We ran PBEsol+D3 on ordered Ca<sub>2</sub>Mg<sub>0.5</sub>Zn<sub>0.5</sub>O<sub>3</sub> [C2/m, no. 12] and found that its formation energy per atom is -3.0 eV per atom.
When FrAu2CuSe2 [C2/m] (-2% uniaxial strain along [010]) is calculated with DFT-PBEsol, the minimum optical phonon frequency ω<sub>min</sub> at the Γ point (imaginary modes negative) is 34.58 1/cm, the ε<sub>∞</sub> (isotropic average) is 6.478 and the static refractive index n(0) averaged over directions is 2.545.